Computed values

When SrV2PdO8 in P-3 is calculated with PET-MAD-S 1.6 (machine-learned potential), the lowest optical phonon at the zone centre (negative if imaginary) is 54.32 cm⁻¹.
When Sn2SiGe3 in P3m1 is calculated with r²SCAN, the lowest optical phonon at the zone centre (negative if imaginary) is 44.70 cm⁻¹.